Simulation summary

When the (110) facet of Ta-W-Ir compound TaW$_4$Ir$_5$ in P4/mmm (5.9 Å thin film) is calculated with HSE06, the near-Fermi-level density of states (DOS, window half-width ≈ 0.2 eV) is 0.683 states/eV per atom.